Calculations on Co2Cu3In5 (space group P3m1) (P = 16 GPa) with PBEsol yield a theoretical bandgap energy of 0.00 eV.

Calculations on TaRuCu3Pt (space group R3m) with PBEsol yield a density of states N(E) averaged over approximately E_F ± 0.4 eV of 0.825 states/eV per atom.

Calculations on Al4NPAs2 (space group P3m1) (P = 2 GPa) with PBEsol yield a volume per atom of 18.5 A^3/atom.

Calculations on In7Te10 (space group R32) (P = 1.5 GPa) with CAM-B3LYP yield a theoretical min. direct gap of 4.366 eV.

Calculations on marcasite-type ruthenium dinitride with r2SCAN yield a density of states N(E) averaged over approximately E_F ± 0.2 eV of 0.366 states/eV per atom.

With r2SCAN, we obtain for Fe6Pd5Ni (space group Immm) a net magnetic moment μ of 1.75 μB per atom.

With HSE06, we obtain for Ga2TeSe2 (space group P1) a theoretical bandgap energy of 2.02 eV.

With HSE06, we obtain for Ti3Ru4Ni2Al3 (space group P-3m1) (P-3m1 ordering, 67% unlike pairs) a theoretical bandgap energy of 0.00 eV.